In experiments on TaS2 (phase not stated), the formation enthalpy is -84.6 kcal/mol, or -1.22 eV/atom (298 K). We ran HSE06 on tantalum disulfide [P4_2/mnm] and found that its formation energy is -1.0 eV per atom.
We ran GGA-PBEsol on AuPd5Sn6 [P-3m1] and found that its formation energy is -0.5 eV per atom.